Simulation summary

Task: estimate the result of a mean-field microkinetic model on rev-vdW-DF2 (worse than guessing on published processes) for thermal ALD of Mo5Si3 on Si-terminated Mo5Si3(110) from MoOCl4, then SiCl4, then H2 (doses: 10 Pa for 2 s then 100 Pa for 10 s then 100 Pa for 10 s, with 5 s purges) (remark: this model missed its lab check; saturation is unsure, as dense layers rebuild the surface; no growth of Mo5Si3, with solid SiO2 favoured; that may be false, as this functional puts deposition too far uphill).
Answer: net Mo GPC at 100 °C 0.00 atoms/nm², net Si GPC at 100 °C 0.00 atoms/nm², net Mo GPC at 200 °C 0.00 atoms/nm², net Si GPC at 200 °C 0.00 atoms/nm², net Mo GPC at 300 °C 0.00 atoms/nm² and net Si GPC at 300 °C 0.00 atoms/nm²

Task: estimate the r2SCAN result for the vacancy–molybdenum complex (V_S–Mo_W) in tungstenite (tungsten disulfide) (P63/mmc) (2H polytype, at the measured lattice, charge 0, atom: Mo with 5 S at 2.37 to 2.40 Å and 2 W at 3.03 Å, part of the defect).
Answer: net Bader charge on Mo in the ground state 1.08 e

Q: What does DD-r2SCAN give for Si on Hf's site in HfSiO4 (I41/amd) (net spin 1 μB at charge +1 and 0 μB at charge 0) (remark: the same atoms are lower as another defect; such values missed their lab check)?
A: The vertical emission energy for radiative electron capture at charge state +1 is 5.72 eV, the vertical electron photoionization energy of the defect in charge state 0 is 8.30 eV, the vertical emission energy for recombination of a valence band hole with the defect in charge state 0 is 0.29 eV and the vertical absorption energy for exciting a valence band electron to the defect at charge +1 is 2.86 eV.

Q: What does ωB97X-D3(BJ) give for the transition state for gas-phase ligand exchange between RhCl3 and Ga(CH3)3 to give Rh(CH3)Cl2 and Ga(CH3)2Cl (spin multiplicity 1, reaction step 2/2)?
A: The rhodium–chlorine distance for the bond that the reaction cleaves is 2.25 angstrom, the Rh–Cl Mayer BO (bond cleaved in the reaction) is 0.87, the gallium–carbon distance for the bond that the reaction cleaves is 2.32 angstrom, the Ga–C Mayer BO (bond cleaved in the reaction) is 0.29, the d(Rh–C) for the bond formed by the reaction is 2.13 angstrom and the Rh-C Mayer bond order (bond formed by the reaction) is 0.81.

Task: estimate the r2SCAN+rVV10 result for a surface O atom (bonded to La, and to C of the adsorbate; 1.8 Å above the adsorbate-free surface's top heavy atom) beside intact adsorbed Mo(CO)6 on clean h-La2O3(0001) surface (surface coverage 0.83 nm⁻²) (remark: a bond of the surface opens).
Answer: oxygen–lanthanum bond length 2.53 angstrom and bond length between surface O and adsorbate C 1.25 angstrom

Task: estimate the r2SCAN + T-matrix and Boltzmann transport result for Cl on C's site in 4H-SiC (P63mc) (4H polytype, hexagonal (h) C site, neutral, 1 unpaired electron, averaged over directions) (remark: this method missed its lab check; leaves out scattering by the defect's spin or reorientation).
Answer: 300 K lattice thermal conductivity at a defect density of 1E17 cm-3 428 W/(m·K), phononic thermal conductivity at 300 K with 1 × 10¹⁸ defects per cubic centimeter 419 W/(m·K), lattice thermal conductivity (LTC) with 1 × 10^19 defects/cm^3 at T = 300 K 359 W/(m·K), k_ph (300 K, defect conc. 1e20 cm⁻³) 218 W/(m·K) and κ_ph (T = 300 K, n_def = 1 × 10²¹ cm⁻³) 103 W/(m·K)

Task: estimate the r2SCAN+rVV10 result for one H2O molecule in a-GeS2 (at one cell's bottleneck, in a ring of 9 Ge and 9 S atoms, centred 2.72 Å from the nearest atom of the undisturbed glass, closest contact H to S 2.31 Å, at the transition state) (remark: a learned potential made the glass; a lower path may be missing).
Answer: Bader charge q_mol of the molecule -0.06 e, longest intramolecular bond length 0.971 angstrom, largest shift in position of a host atom 0.42 angstrom and host strain energy 0.12 eV

Q: What does HSE06//r2SCAN+rVV10 give for the reaction OH(surface) + 1/2 Br2(g) → Br(surface) + 1/2 O2(g) + 1/2 H2(g) on Br-substituted hydroxylated α-Al2O3(0001), initially 15.3 bridging OH per nm², with 10.2 per nm² of them replaced by Br (1.37 nm^2 surface supercell) (remark: not checked against measurements; a rebuilt layer, which a real surface needn't reach)?
A: The ΔE_r averaged over coverage from 0 to this value is 2.43 eV.

Q: What does HSE06 on r2SCAN geometries give for C substituting for Ga at the As-core vacancy-type Frank partial dislocation in gallium arsenide (F-43m) (b = 1/3⟨111⟩, line direction ⟨110⟩, stacking fault on (111), lowest-energy core structure found, one defect per 16.0 Å of dislocation line) (remark: not checked against measurements)?
A: The stable q (core site, E_F − E_V = E_g/2) is 0.00 e, the ground-state charge of the defect in bulk material away from the dislocation, E_F at the middle of the band gap is 1 e, the charge transition level ε(+1/0) at the dislocation core, relative to the bulk VBM is 0.57 eV, the charge transition level ε(0/-1) at the dislocation core, relative to the bulk VBM is 1.03 eV, the ε(+1/0) − E_VBM in the bulk is 1.20 eV and the ε(0/-1) − E_VBM in the bulk is 1.21 eV.

Q: What does PBEsol give for random substitution of molybdenum by niobium in molybdenum (Im-3m) (N_defects/N_sites = 25.0/100)?
A: The mass per unit volume is 10.0 g/cm^3 and the volumetric strain with respect to the ideal crystal with an equal number of sites (error bar of at least 0.5 percentage points) is 3.7 %.

Q: What does r2SCAN+rVV10//rev-vdW-DF2 give for H–acac bond cleavage in adsorbed Hacac to give acac* and H* on the (100) face of Ir (Hacac: acetylacetone (enol), acac: acetylacetonate) (remark: not checked against measurements)?
A: The reaction energy for separately adsorbed reactants and products is -0.19 eV.

Q: What does optB86b-vdW on r2SCAN geometries give for vacancy-assisted iridium migration in Ni2Al3 (P-3m1) (Al sublattice, paired with V_Al, rich limits at the elemental references or the onset of spontaneous vacancy formation, other compounds not considered) (remark: the same calculation in r2SCAN missed its lab check; diffusion in real samples may be far faster)?
A: The Ni-rich activation energy for diffusion via equilibrium vacancies is 2.90 eV and the Al-rich activation energy for diffusion via equilibrium vacancies is 3.93 eV.